First-principles data

HSE06 on r2SCAN geometries run on non-crystalline Ga₂O₃, O atom (neighbours Ga at 1.85 Å (which has 4 O), Ga at 1.98 Å (5 O), Ga at 2.02 Å (4 O); 2.79 Å from the defect) at an O vacancy holding one H (charge 0; as H on metal; the missing O was bonded to 3 Ga; nearest metals Ga at 1.8 Å, Ga at 2.0 Å, Ga at 2.1 Å, Ga at 3.2 Å and Ga at 3.4 Å) (remark: not checked against measurements; a learned potential made the glass; this form is never the stable one in HSE06) finished: isotropic ¹⁷O hyperfine coupling = -98.0 MHz, principal ¹⁷O hyperfine value (smallest in size) = -70.0 MHz, principal ¹⁷O hyperfine value (middle in size) = -71.0 MHz, principal ¹⁷O hyperfine value (largest in size) = -154 MHz
scalar-relativistic CCSD(T) run on isolated H⁰–Cs⁰ atom pair, lowest electronic state found, spin-unrestricted (remark: less sure, as one determinant describes the pair poorly; unlike r2SCAN's) finished: net number of unpaired spins (0.3 Å apart) = 0.00
HSE06 on r2SCAN geometries run on reduced-density amorphous InGaZnO₄ (ρ = 5.24 g cm⁻³), O atom (bonded to 2 Ga and 1 Zn; 3.06 Å from the defect) at interstitial H (charge -1; as a hydroxyl; nearest metals Zn at 2.4 Å, In at 2.7 Å, Zn at 2.8 Å, In at 2.9 Å and In at 2.9 Å) (remark: such values missed their lab check; a learned potential made the glass; it may ionize in a larger cell; metals trap two of the electrons, and in HSE06 such forms are almost never as stable as charge +1; the sign means little, as η is near 1) finished: quadrupole coupling C_Q of ¹⁷O = 5.78 MHz
HSE06 on r2SCAN+rVV10 geometries run on free-standing (001) slab of tetragonal (P42/nmc) HfO₂ with 4 cation layers, indexed on a 3.6 × 3.6 × 5.2 Å cell, with 2 H2O taken up on each face per 25 Å² cell (remark: not checked against measurements) finished: energy of the crystal that it was cut from relative to the bulk monoclinic (P21/c) phase = 154.7 meV per cation
HSE06 run on an In dangling bond (backed by two P and one O) with added H near the interface of Al2O3 on In-terminated InP(001), 0.4 Å into the InP from interface 1, the upper cation-terminated (001) face of InP against Al2O3 (remark: one site in one model; includes a wider rearrangement of the stack; a lower structure may be missing; not checked against measurements) finished: passivation reaction energy (negative if exothermic) exchanging atoms with H2 molecules (Fermi level at mid-gap of InP) = 0.16 eV
LDA on PBEsol geometries run on calcium disilicide (R3̄m, rhombohedral), random vacancies on the Si sublattice, 6.1 per 100 lattice sites, or 9% of the Si sites finished: density of states at the Fermi level = 0.33 states/(eV atom)
r2SCAN ΔSCF on r2SCAN+rVV10 geometries run on amorphous Al2O3 with 7.2 OH per nm², C atom (bonded to 3 H and Al; one of 2 alike) of intact adsorbed AlMe2Cl, coverage 0.90 per nm² (remark: not checked against measurements; one small patch, and a learned potential made the glass; the surface is metastable, as it has a lower form; a bond of the surface opens) finished: core-level C 1s binding-energy shift (relative to C bonded to 3 H and Al in gaseous AlMe2Cl) = -1.45 eV, initial-state part of the C 1s shift (relative to C bonded to 3 H and Al in gaseous AlMe2Cl) = -0.82 eV, final-state (screening) part of the C 1s shift (relative to C bonded to 3 H and Al in gaseous AlMe2Cl) = -0.63 eV
transition-state theory on r2SCAN+rVV10 run on bare Ru(0001), reaction AlMe2(OiPr) → AlMe(OiPr)* + Me* (AlMe2(OiPr) = isopropoxodimethylaluminium) at a full inhibitor layer of bis(dimethylamino)dimethylsilane (bound by SiMe2(NMe2)2 → SiC6H17N2* + ½ H2; 1.9 per nm²), less one molecule per cell,, 1.57 nm² cell, gas at 10 Pa (remark: not checked against measurements; from a constrained structure, not a true saddle; the product can fall back, so it assumes a further step that takes 1 s; with estimated vibrations) finished: log10 of the net rate per site in s⁻¹, ignoring competing reactions (150 °C) = 0.3, log10 of the net rate per site in s⁻¹, ignoring competing reactions (250 °C) = 0.3, log10 of the net rate per site in s⁻¹, ignoring competing reactions (350 °C) = 0.2
rev-vdW-DF2 run on SiBr₃CH₃* → SiBr₂CH₃* + Br* on the Si-terminated Mo₃Si(110) surface (remark: this method missed its lab check; DFT didn't follow the whole path) finished: energy of the transition state relative to the gas-phase reactant = -0.47 eV
RPBE on rescaled rev-vdW-DF2 geometries run on one tin atom incorporated on the titanium sublattice of C54-type TiSi₂ at 4.7 Å below the silicon-terminated (111) face, axes a < b < c (remark: the same calculation in rev-vdW-DF2 missed its lab check on pure metals; the clean surface is partly reconstructed) finished: substitution energy (Sn taken from solid α-Sn, Ti returned to solid Ti) = 4.57 eV
r2SCAN+rVV10 run on clean Cu(111), full inhibitor layer of trimethylamine (bound by NMe3 → C3H8N* + ½ H2), 1.48 nm² cell, 2.7 molecules per nm² (remark: the full layer is unfavourable at 200 °C and 100 Pa; this layer may not form) finished: mean length of the C-Cu bonds to the surface = 2.18 Å, mean length of the N-Cu bonds to the surface = 2.12 Å, mean Bader charge of a molecule's largest adsorbed fragment = -0.34 e, change in the cell's dipole moment from the uninhibited surface (positive if its positive end points outward) = 1.63 e Å
r2SCAN + T-matrix and Boltzmann transport run on zincite (zinc(II) oxide), Ga_Zn, charge +1, no free-carrier scattering, 1e20 defects/cm³, averaged over directions (remark: this method missed its lab check on dopants that give free carriers) finished: lattice thermal conductivity at 300 K (with only the defect's mass change) = 48.0 W/(m K)
HSE06-D3(BJ)//r2SCAN+rVV10 run on (011̄2) face of α-AlF₃ after addition of one AlF₃ formula unit, reaction Al* + 3 F* + 2 C2H6(g) → AlF(C2H5)2(g) + 2 HF(g) at the added Al atom (originally bonded to 5 F), 1.92 nm² cell (remark: r2SCAN+rVV10 missed its lab check on which materials etch) finished: overall reaction energy per atom removed = 6.94 eV
RPBE//rev-vdW-DF2 run on CHCHCH* on Mo(110) (remark: the same calculation in rev-vdW-DF2 missed its lab check) finished: formation energy (against CH4(g) and H2(g)) = 2.88 eV
PBEsol on r2SCAN+rVV10 geometries run on rutile-type TiO₂–HfO₂ superlattice with (101) interfaces, 1 and 1 cation planes in turn, stress-free, space group Pc, the ideal rutile cell's axes (remark: this method missed its lab check) finished: optical permittivity along a = 5.56, optical permittivity along b = 5.70, optical permittivity along c = 6.42
r2SCAN+rVV10//rev-vdW-DF2 run on hydrogen transfer from adsorbed CH₃NCH to the N-terminated ε-TaN(101̄1) surface to form adsorbed CH₂NCH (remark: the same calculation in rev-vdW-DF2 missed its lab check) finished: activation barrier from the adsorbed reactant = 1.21 eV